DFT results

## Pt7Rh2Te8 in R-3m, No. 166, (0001)-oriented surface
r2SCAN+rVV10 results
γ_surf: 0.66 J m⁻²

## MnP-type RuP
r2SCAN results
site magnetic moment (max.): 0.25 μB
saturation magnetization: 0.00 T
absolute value of the spin polarization at EF: 0.0 %
energy by which FM order is favored over the best competing order: -8 meV per magnetic atom

## AuCu (B2) phase at Cu richness 0
VASP (PBEsol) results
area fraction of {100} facets: 11.8 %
share of the leading facets: 87.5 %
work function spread: 22 meV
average surface stress: -1.60 N/m

## ScZrNi2Sn2 in P-4m2
r2SCAN results
volumetric mass density: 7.09 g cm⁻³
decomposition energy (negative if stable): 12 meV per atom
atomisation energy per atom: 4.95 eV atom⁻¹
D(EF): 0.73 per eV per atom

## Ga2AsP with a thickness of 2 µm and a doping concentration of 1 × 10¹⁵ cm⁻³
PBEsol results
formation energy with respect to the binary compounds: 8.4 meV per atom

## hexagonal close-packed Re
r2SCAN results
enthalpy of formation: 0.00 eV atom⁻¹

## BaIr3B2 in P6/mmm, No. 191
r2SCAN results
volumetric mass density: 14.27 g cm⁻³
atomisation energy per atom: 6.38 eV atom⁻¹
D(EF): 0.183 per eV per atom

## Ba2Pd in Fm-3m, No. 225
r2SCAN+rVV10 results
total magnetic moment per atom: 0.00 μB per atom

## AcAuSb in P63/mmc, No. 194
r2SCAN results
enthalpy of formation: -1.08 eV atom⁻¹

## BiCdO2Br in Amm2, No. 38, (015)-oriented surface, against: water
band alignment (HSE06, as a correction to r2SCAN+rVV10) results
energy difference EC − E(H⁺/H₂) at pH 7 (HSE06, vacuum scale): 0.61 eV
depth of the valence band edge below the water oxidation level at pH 7 with the HSE06 hybrid functional: 1.21 eV
limiting margin by which the HSE06 band edges straddle the water redox potentials at pH 7: 0.61 eV

## CuSe in P-3m1, No. 164
r2SCAN results
total magnetic moment per atom: 0.00 μB per atom

## NiAl12 in I4/mmm, No. 139, (107)-oriented surface, non-spin-polarized
r2SCAN results
vacuum work function: 4.19 eV

## BaMgPd in P4/nmm, No. 129
r2SCAN results
volumetric mass density: 5.19 g cm⁻³
decomposition energy (negative if stable): 5 meV per atom
atomisation energy per atom: 3.11 eV atom⁻¹
D(EF): 0.30 per eV per atom

## Zr2CH in P3m1, No. 156
r2SCAN results
enthalpy of formation: -0.82 eV atom⁻¹

## ThRhP in P63/mmc, No. 194, (10-12)-oriented surface
r2SCAN results
non-dissociative CH4 adsorption energy with the r2SCAN functional: -0.25 eV

## CaRe4Al8 in I4/mmm, No. 139, interstitial H
r2SCAN results
binding energy for single-H insertion: 0.40 eV
relaxation volume of one H interstitial: 1.0 Å3
difference in total cell magnetic moment (with minus without one interstitial H atom): 0.00 μB

## α-Al, (311)-oriented surface
PBE results
vacuum work function: 4.17 eV
observed: Al (Fm-3m): work function 4.25 eV

## ZrGe2N4 in R-3m, No. 166
r2SCAN+rVV10 results
calculated VBM–CBM gap: 1.52 eV

## Ag(100)|NiO|MgO|NiO at +0.2% strain
Our DFT code (r2SCAN) results
electron work function: 3.91 eV
ΔE_ord: 156 meV
film stress × thickness: 5.64 N/m
work of separation W_sep: 0.992 J m⁻²

## BiIrWO6 in P312, No. 149
r2SCAN results
total magnetic moment per atom: 0.00 μB per atom

## CeTh2O6 in P-3m1, No. 164
r2SCAN results
atomic volume: 14.2 A^3/atom

## NpO3 in Pnma, No. 62
r2SCAN results
volumetric mass density: 6.84 g cm⁻³
decomposition energy (negative if stable): 7 meV per atom
atomisation energy per atom: 6.19 eV atom⁻¹

## TlCdAsS3 in Pmn21, No. 31
r2SCAN+rVV10 results
total magnetic moment per atom: 0.00 μB per atom

## SrThRu4 in P-3m1, No. 164, (0001)-oriented surface
PBE results
vacuum work function: 2.20 eV